Calculated properties

At the r2SCAN+rVV10 level, rearranged F-containing amorphous Al2O3 after adsorption of 7.2 HF/nm² (1.11 nm² surface cell) (remark: a rebuilt layer, which a real surface needn't reach; one patch of a glass that a learned potential made) shows a mean Bader charge per added hydrogen atom bonded to 1 O of 0.65 e and an average H–O distance for added H with 1 bonded O neighbours of 0.982 Å.